* VO(PO4) in Cmcm: r²SCANh calculated E<sub>g</sub> 1.55 eV
* In2Ge2Te5 in P1: r²SCAN+rVV10 calculated E<sub>g</sub> 0.00 eV
* La<sub>5</sub>PbSi<sub>2</sub>O in P4/ncc: r2SCAN mass per unit volume 6.25 g/cm^3, formation energy with respect to competing phases -30 meV atom⁻¹, cohesive energy 5.19 eV atom⁻¹, DOS at the Fermi level 0.52 per eV per atom
* LaYHfSe<sub>5</sub> in P2<sub>1</sub>/m: r²SCAN+rVV10 ΔE<sub>f</sub> -1.92 eV atom⁻¹
* BaSm<sub>2</sub>CuO<sub>5</sub> in P4/mbm: r2SCAN bulk modulus B<sub>0</sub> 140 GPa
* MnPd<sub>4</sub>Ag in P4/mmm: r2SCAN G-modulus 50 GPa, Young's modulus (Y) 135 GPa
* LiIrP<sub>2</sub> in P6<sub>3</sub>/mmc: HSEsol calculated smallest direct gap 0.53 eV, calculated band gap with SOC 0.10 eV, mass per unit volume 8.08 g/cm^3, formation energy with respect to competing phases 196 meV atom⁻¹
* W<sub>2</sub>Re<sub>10</sub>C<sub>7</sub> in P-6m2: r2SCAN mass per unit volume 17.92 g/cm^3, formation energy with respect to competing phases 7 meV atom⁻¹, cohesive energy 7.71 eV atom⁻¹, DOS at the Fermi level 0.21 per eV per atom
* Rb<sub>2</sub>CaMn<sub>4</sub>P<sub>4</sub> in I4/mmm: r²SCAN+rVV10 net magnetization 0.00 μB/atom
* CrAgAl<sub>2</sub> in Pmma: r2SCAN calculated E<sub>g</sub> 0.00 eV
* Li3Mn8Al5 in I4/mmm: r2SCAN (remark: the magnetic order is undecided) maximum atomic magnetic moment μ<sub>max</sub> 3.66 Bohr magnetons, magnetization 0.00 T, abs(P(E<sub>F</sub>)) 0.00 %, lowest energy among non-FM spin configurations, referenced to FM -3.5 meV per magnetic atom
* L12 Ni<sub>3</sub>Ge(110) surface in Pm-3m: r2SCAN surface formation energy 2.15 J/m²